{"formula": "CrSb2", "sg": "Pnnm", "case": "(010) surface, ending in Sb over Cr", "xc": "r²SCAN", "specific surface energy [J m-2]": 0.85}
{"formula": "BaCrF5", "sg": "P212121", "case": "(010) surface, ending in half a plane of F over BaCrF, F, half a plane of F and F", "xc": "r²SCAN+U", "specific surface energy [J m-2]": 0.73}